Simulation summary

According to r2SCAN+rVV10, a surface O atom (bonded to 3 W, and to Ti of the adsorbate; 0.3 Å above the adsorbate-free surface's top heavy atom; one of 2 alike) beside the adsorbed product of the step TiCl4 → TiCl3* + Cl* on W(110) slab with a p(2×1) array of O adatoms in threefold-coordinated hollows (½ monolayer) (surface concentration Γ = 0.88 nm⁻²) (remark: the product may have lower forms) has a shortest O-W bond distance of 2.04 Å, a longest O–W bond length of 2.54 Å and a distance from surface O to the bonded Ti atom of the adsorbate of 1.87 Å.
At the ωB97X-D3(BJ) level, the transition state for the gas-phase protolysis reaction SiH2IOH + H2O → SiH2(OH)2 + HI (on the singlet surface) shows a r(Si–I) for the bond being broken of 2.94 Å, a Mayer bond order of the scissile silicon–iodine bond of 0.52, a r(H–O) for the bond being broken of 1.02 Å, a Mayer bond order of the scissile hydrogen–oxygen bond of 0.77, a r_Si–O (forming bond) of 1.81 Å and a Mayer bond order of the developing silicon–oxygen bond of 0.74.
According to rev-vdW-DF2//r2SCAN+rVV10, the etch step (*Si)3CH + HCl(g) → (*Si)3CCl + H2(g) (HCl replacing H) on H-terminated 4H-SiC(000-1) (one H per surface C atom) (simulation cell of 0.98 nm²) (remark: not checked against measurements; on the hexagonally stacked one of this polytype's two terraces) has a reactant adsorption energy (negative if bound) of -0.17 eV, an energy of reaction for infinitely separated reactants and products of 0.55 eV, an energy of reaction from infinitely separated reactants to surface-bound products prior to desorption of 0.49 eV and an E_des of the gaseous product of 0.05 eV.
At the DD-r2SCAN level, Sc-site Al (AlSc) in cubic Sc2O3 (6-fold O-coordinated Sc site, mean distance 2.12 Å, total magnetic moment 1 μB for q = +1 and 0 μB for q = 0, metastable configuration for q = +1) (remark: from an extrapolated curve; such barriers missed their lab check, and real ones can be far lower) shows a classical hole capture barrier at charge 0 from the configuration coordinate diagram of 0.02 eV and a Marcus barrier for valence-band hole capture by the 0 charge state of 0.04 eV.
According to rev-vdW-DF2, C2H6 adsorbed on Al/Cu-terminated η2-CuAl(001) (axes b < c < a) (remark: this method missed its lab check) has an energy of adsorption (negative = exothermic) of -0.22 eV and an energy of formation from CH4(g) and H2(g) of 0.49 eV.
According to G0W0@ωB97X-D3(BJ)//ωB97X-D3(BJ), gaseous SiF2ClI (name: chlorodifluoroiodosilane) has an ionisation energy of occupied level 7, counted from the highest, degenerate levels grouped of 16.5 eV, an ionisation energy of occupied level 8, counted from the highest, degenerate levels grouped of 17.4 eV, an ionisation energy of occupied level 9, counted from the highest, degenerate levels grouped of 18.3 eV and an ionisation energy of occupied level 10, counted from the highest, degenerate levels grouped of 19.9 eV.
According to r2SCAN on HSE06 geometries, the N–Y complex (NO–YGe) in alpha-quartz GeO2 in P3121, No. 152 (charge 0, spin 1, about C1 symmetry, nucleus: O with 2 Ge at 1.75 Å, 3.17 Å from the atom with the most spin) has a CQ(¹⁷O) of -7.21 MHz and an atomic spin population (Voronoi partitioning) of 0.011 electrons.
According to PBEsol, rocksalt-structured AlN with 8.33% of its cation sites taken by Li and 16.7% by Si (fully relaxed, single Al36Si8Li4N48 SQS) (remark: the same calculation in r2SCAN+rVV10 missed its lab check) has a ΔE relative to wurtzite of 244.7 meV per formula unit.
At the r²SCAN level, a Ga atom (with a share of the trapped electrons; neighbours O at 1.80 and 1.90 Å; H at 2.14 Å; nearest metal Zn at 2.35 Å; 1.85 Å from the defect) at an O vacancy holding one H (charge -1; as H on metal; the missing O was bonded to 2 Ga and 1 Zn; nearest metals Ga at 1.8 Å, Ga at 1.8 Å, Zn at 2.4 Å, Zn at 3.0 Å and Zn at 3.3 Å) in amorphous Ga-Zn-O with Ga:Zn = 1:1 (remark: such values missed their lab check; a learned potential made the glass; metals trap two of the electrons; the sign means little, as η is near 1) shows a gallium-71 quadrupolar coupling C_Q of -50.5 MHz and a ηQ of 0.96.
At the RPBE//r2SCAN+rVV10 level, the reaction Hf-N-H* + WF6 → Hf-N-WF5* + HF (next cycle's ligand exchange; following N-H* + HfCl4 → N-HfCl3* + HCl and then N-HfCl3* + NH3 → N-HfCl2(NH2)* + HCl and then N-HfCl2(NH2)* + NH3 → N-HfCl(NH2)2* + HCl and then N-HfCl(NH2)2* + NH3 → N-Hf(NH2)3* + HCl; the grafted Hf is bonded to one N and two NH2 of the surface) on β-Si3N4(0001) with 6.0 NH2 and 6.0 NH per nm² (1.50 nm² cell) (remark: r2SCAN+rVV10 missed its lab check on barriers; other bonds change too) shows a transition-state energy relative to the separated reactants of 0.28 eV.
At the ωB97X-D3(BJ) level, gaseous MnCp(CO)(SMe2)⁺ (sextet, cation of: carbonyl(cyclopentadienyl)(dimethyl sulfide)manganese) (remark: a ground state's spin is unsure) shows an E_ZPE of 4.595 eV.
At the B3LYP-D4/C-PCM with no outer waters level, aqueous-phase [Cu(C6H6NO6)(H2O)2]− (octahedral, doublet, ligand bound by 1 amine N and 3 carboxyl O; ligand, in any protonation state: nitrilotriacetate) shows a shortest Cu–O(carboxyl) bond length of 1.982 Å, a longest Cu–O(carboxyl) bond length of 2.265 Å, a distance from the Cu center to the coordinated amine nitrogen of 2.046 Å, a shortest Cu–O(water) distance of 2.053 Å and a maximum Cu–O(water) bond length of 2.566 Å.
At the r²SCAN level, the Be–H complex (Be_B–H_i) in hexagonal BN (at the measured lattice, charge 0, Cs symmetry, local vibrational mode: the only one, mainly a stretch of N-H) shows a harmonic frequency shift on replacing the defect's hydrogen with deuterium of -892.0 1/cm, a harmonic H/D frequency ratio with the defect's H replaced by D of 1.370 and a Δω_harm (¹⁴N → ¹⁵N at an N site 1.03 Å from the defect H) of -6.8 1/cm.
At the DD-RSH-CAM level, Bi-site Be (BeBi) in ferroelectric SrBi2Ta2O9 (remark: this method missed its lab check) shows a most positive thermodynamically stable charge state of 3 e and a lowest value of q among the stable charge states of -1 e.
According to PBEsol on HSE06 geometries, the Ca–Li complex (CaAl–LiAl) in wurtzite AlN in P63mc, No. 186 (charge 0, spin 1/2, about C1 symmetry, nucleus: N with 1 N at 1.39 Å, 2 Al at 1.95 to 1.96 Å and 1 Li at 1.96 Å, 1.39 Å from the atom with the most spin) has an isotropic part of the nitrogen-14 hyperfine tensor of 7.88 MHz, a ¹⁴N anisotropic hyperfine constant b (A∥ = a + 2b) of 18.6 MHz, a ¹⁴N quadrupole coupling constant e²qQ/h of -4.05 MHz and an atomic spin population (Voronoi partitioning) of 0.363 electrons.
At the rev-vdW-DF2 level, the reaction MoF2* + H* → MoF* + HF* on the Mo(321) surface shows a transition-state Mo–F bond length for the bond being broken of 3.69 Å, a TS F···H distance (bond formation) of 1.14 Å, an imaginary frequency of the transition state (magnitude, rigid slab) of 814 1/cm, a Bader charge on the adsorbate in the transition state (net) of -0.88 e and an E_ZPE(TS) − E_ZPE(IS) of -0.09 eV.
At the PBEsol level, wurtzite Zn0.67Mg0.33O with Ga on 8.33% of the cation sites and compensating vacancies on 4.17% of the cation sites (stress-free, one quasi-random Zn26Mg16Ga4O48 cell) (remark: not checked against measurements) shows an a lattice parameter of 3.250 Å and a c-axis lattice constant of 5.118 Å.
At the r2SCAN-D4/SMD//B3LYP-D4 level, edge-site Si–H bond scission of SiH–H by HF2⁻ in aqueous solution, modelled with a ten-atom silicon cage capped by H as on a (100) face (3 additional explicit H₂O, etchant at 1 mol L⁻¹, associative reaction path) (remark: this method missed its lab check; the change with temperature is unreliable) shows a log₁₀(k_TST/s⁻¹) per bond (80 °C, [etchant] = 1 M) of 0.1.
According to CCSD(T)//ωB97X-D3(BJ), the gas-phase ion-pair formation e⁻ + SbMe2(NEt2) → SbMe2⁻ + NEt2⁺ (rearranged) + e⁻ (remark: not checked against measurements) has a thermochemical threshold Eth(0 K) of 6.49 eV.
At the r2SCAN+rVV10 level, the reaction H2S → SH* + H* (dissociative adsorption) on bare HfO2(-111) in the monoclinic phase (in-plane supercell area of 1.31 nm²) (remark: this method missed its lab check on barriers) shows an activation energy from the adsorbed state of 0.01 eV, a transition-state energy relative to the separated reactants of -0.92 eV and a reverse activation energy of 0.44 eV.
According to PW6B95-D3(BJ)//ωB97X-D3(BJ), the product complex of the gas-phase ligand exchange Rh(CH3)3F3 + Al(CH3)3 → Rh(CH3)4F2 + Al(CH3)2F (doublet) (remark: not checked against measurements; a species has a lower, rearranged form) has an enthalpy minus the summed enthalpies of the isolated reactants, all at 298 K of -339.8 kJ mol⁻¹.
At the r2SCAN+rVV10//rev-vdW-DF2 level, MoOBr2 adsorbed on Si-terminated Mo3Si(110) precovered with 11.8 O per nm² (1.35 nm² cell) (remark: the same calculation in rev-vdW-DF2 missed its lab check on clean surfaces; the surface itself rearranges; the layer rearranges into a higher form than its reference, and a lower one may exist; the layer has a lower arrangement that the search missed) shows an energy of adsorption (negative = exothermic) of -2.82 eV and a coverage-induced change in adsorption energy from the clean surface (positive if weaker) of 1.30 eV.
At the HISS level, Ga-on-Al substitution close to the Al2O3/Al0.25Ga0.75N(0001) heterointerface (a-Al2O3/Al0.25Ga0.75N(0001) Ga-face, interface 1, 1.7 Å into the a-Al2O3, site bonded to 5 O) (remark: one site in one model; shallow levels aren't counted) shows a stable charge from the valence band maximum to the conduction band minimum of Al0.25Ga0.75N of 0.00 e.
At the r2SCAN+rVV10 level, a C atom (in C4F5; bonded to 2 F and C) of reacted hexafluorobutadiene (split into C4F5 (on Mg and O) and F (on Mg)) on clean MgO(100) (surface concentration Γ = 0.71 nm⁻²) (remark: other products may be lower) shows a bond length d(C-F) of 1.31 Å, a d_C-C of 1.33 Å and a height h above the top non-H atom of the adsorbate-free slab of 4.4 Å.
At the r2SCAN+rVV10 level, polar orthorhombic Hf0.5Zr0.5O2 with Ce substituting for 12.5% of the cations ((001) film, -2% biaxial strain, Hf14Zr14Ce4O64 SQS cell, homogeneous polarization switching via Pbcm with O crossing the cation planes) (remark: not checked against measurements) shows an activation barrier for ferroelectric switching of 131.7 meV per formula unit, a reaction energy of polarization switching, E_final − E_initial, without dopant rearrangement of -0.1 meV per formula unit and a ferroelectric polarization Ps along c, half of the total reversal 2P_s of 70.6 μC cm⁻².
According to r²SCAN, an O atom (bonded to 3 Ga; 2.95 Å from the defect) at an O vacancy holding one H (charge +1; as H on metal; the missing O was bonded to 1 In and 2 Ga; nearest metals Ga at 1.8 Å, In at 2.2 Å, Ga at 2.5 Å, Ga at 3.4 Å and Ga at 3.8 Å) in amorphous multicomponent oxide with In, Ga and Zn cations in a mole ratio of 2:3:1 (remark: such values missed their lab check; a learned potential made the glass) has a ¹⁷O NMR quadrupolar coupling parameter C_Q of 5.86 MHz and a ηQ of 0.08.
At the ωB97X-D3(BJ) level, a gas-phase ligand-exchange intermediate (reactants RhF6 + Al(C2H5)3, products Rh(C2H5)F5 + Al(C2H5)2F) (quartet, whose only reacting bonds are the old Rh-F and the new Al-F, off the path) shows a ΔS with respect to the free reactants at 298 K and 1 bar of -142.3 J/(mol K), a fluorine–aluminum interatomic distance for the additional bond joining the reactants of 1.84 Å, a Mayer bond order (MBO) of the additional F–Al bond linking the reactants of 0.57, a Hirshfeld charge of the first reactant fragment of -0.61 e and a net unpaired spin population on the atoms from the first reactant of 1.05.
According to rev-vdW-DF2, the band of the N-C stretch of CH2 bonded to C and N (mixed with the N-C stretch of CH3 bonded to N; the higher in wavenumber of 2 such; 2 modes per cell) at the reacting site after the step O-H* + Hf(NEtMe)4 → O-Hf(NEtMe)3* + HNEtMe on Si(100)-2×1 saturated with one OH and one H per dimer (OH groups aligned on one side of the row) (in-plane cell area of 1.2 nm²) (remark: the product may have lower forms) has a harmonic band position averaged over modes with intensities as weights of 1142 1/cm.
At the r2SCAN on HSE06 geometries level, the Al–Al complex (AlHf–AlZr) in HfZrO4 in Pc, No. 7 (polar orthorhombic phase, Hf and Zr in alternate (001) planes, charge -1, spin 1/2, about C1 symmetry, nucleus: O with 2 Zr at 2.00 to 2.10 Å and 1 Hf at 2.03 Å, 2.83 Å from the atom with the most spin) (remark: this charge is never the stable one) shows an atomic spin population (Voronoi partitioning) of 0.018 electrons.
According to LAK with a full core hole on r2SCAN geometries, an O atom (neighbours Ga at 1.88 Å (which has 4 O), In at 2.03 Å (5 O), In at 2.11 Å (3 O); 3.15 Å from the defect) at an O vacancy (charge 0; the missing O was bonded to 1 In and 2 Ga; nearest metals In at 1.6 Å, Ga at 1.6 Å, Ga at 2.5 Å, Ga at 3.3 Å and Ga at 3.6 Å) in amorphous InGaZnO4 of low density (4.75 g/cm³) (remark: such values missed their lab check; a learned potential made the glass; includes a lasting rearrangement of the glass) has an O K-edge onset energy relative to that of the same atom in the defect-free cell of -0.39 eV and an O K-edge XAS spectral centroid relative to that of the same atom in the absence of the defect of -0.11 eV.
At the HSE06 on r2SCAN+rVV10 geometries level, ZnO, layered hexagonal, buckling suppressed by constraint, Ti dopant on 4.17% and compensating V_cation on 4.17% of cation sites (fully relaxed, single Zn44Ti2O48 SQS) (remark: not checked against measurements) shows a ΔE relative to wurtzite of 91.3 meV per formula unit.
At the PBEsol on r2SCAN geometries level, B substituted at the Ta position in non-crystalline Ta50Si20N30 (avg. over sites) (remark: not checked against measurements; a learned potential made the glass; some hops differ from the host atom's; only 1 site gave a value; sites were chosen for an easy hop of the host's atom) shows a binding energy with an adjacent tantalum vacancy, positive when binding is favorable of 0.27 eV and a difference in vacancy-mediated diffusion activation energy from Ta self-diffusion, taken as barrier difference less vacancy binding energy of -1.24 eV.